compound; symmetry; system; method; refractive index n at 589 nm with electron-hole interaction; measured
Ba2O6SbY; Fm-3m, No. 225; lattice parameters set to Ba2ScSbO6 values; G0W0+BSE; 2.071; -
Ge2N2O; Cmc2_1, No. 36; biaxially strained by -0.8% in the (001) plane; HSE06+BSE; 2.029; Ge2N2O (phase not stated): refractive index 1.8 (film, GeO2 layer nitrided by long ammonia anneal)
Br2FrK; R-3m, No. 166; lattice parameters set to FrKCl2 values; HSE06+BSE; 1.869; -
Al3GaN4; Amm2, No. 38; -1.5% biaxial strain in (001), no Poisson relaxation; HSE06+BSE; 2.301; -